YScGa6 (space group P-6m2); r²SCAN; permittivity at 633 nm (ε1) -1.6; permittivity at 633 nm (ε2) 42
NbCuGa (space group I4/mmm); r²SCAN; permittivity at 633 nm (ε1) 5.3; permittivity at 633 nm (ε2) 21
Au₂SnZn₂ (space group I4/mmm); r²SCAN; permittivity at 633 nm (ε1) -19; permittivity at 633 nm (ε2) 19
In₅RhSc₆ (space group Cmmm); r²SCAN; permittivity at 633 nm (ε1) 0.51; permittivity at 633 nm (ε2) 18